Computed values

According to r2SCAN meta-GGA, trigonal Al3Cu2Ni (01-11) [P-3m1, no. 164] (non-spin-polarized) has a specific surface energy of 1.50 J m⁻². At the r2SCAN+rVV10 level, tetragonal SnIn2ZnSb4 (213) [I-42m, no. 121] (remark: may be polar) shows a specific surface energy of 0.71 J m⁻². At the r2SCAN meta-GGA level, hexagonal Mo2TiAs2S2 (0001) [P63/mmc, no. 194] shows a specific surface energy of 0.03 J m⁻². At the r2SCAN meta-GGA level, L21 ZnNi2Ge (331) (non-spin-polarized) shows a specific surface energy of 1.30 J m⁻². At the r2SCAN meta-GGA level, hexagonal VTa3N4 (40-41) [P-6m2, no. 187] shows a specific surface energy of 3.13 J m⁻². At the r2SCAN meta-GGA level, hexagonal Mo5Zr7C12 (11-22) [P-62m, no. 189] shows a specific surface energy of 2.43 J m⁻². According to r2SCAN+rVV10, tetragonal ordered Hg0.25Cd0.75Te (103) [I-42m, no. 121] has a specific surface energy of 0.45 J m⁻². At the r2SCAN meta-GGA level, monoclinic Sr8O9 (100) [C2/c, no. 15] shows a specific surface energy of 1.65 J m⁻². According to r2SCAN meta-GGA, the (0001) surface of V4AlC3 MAX phase [P63/mmc] has a specific surface energy of 2.43 J m⁻². At the r2SCAN meta-GGA level, tetragonal Ni16Mo2Ta4Ge7 (100) [I4/mmm, no. 139] (non-spin-polarized) shows a specific surface energy of 2.13 J m⁻². At the r2SCAN meta-GGA level, tetragonal MoV2Bi2PbO12 (112) [P-4, no. 81] shows a specific surface energy of 0.40 J m⁻². At the r2SCAN meta-GGA level, the (100) surface of ZrSiSb [Pnma] shows a specific surface energy of 1.24 J m⁻². According to r2SCAN meta-GGA, the (111) face of monoclinic VO(AsO4) (vanadyl arsenate) [Cc, no. 9] has a specific surface energy of 0.62 J m⁻². At the r2SCAN meta-GGA level, monoclinic Ta17C9N10 (20-3) [C2/m, no. 12] shows a specific surface energy of 1.58 J m⁻². At the r2SCAN+rVV10 level, the (01-12) surface of CaMgS2 [P3m1] shows a specific surface energy of 0.71 J m⁻². According to r2SCAN+rVV10, monoclinic AcPb2IBrF5 (010) [C2, no. 5] has a specific surface energy of 0.15 J m⁻².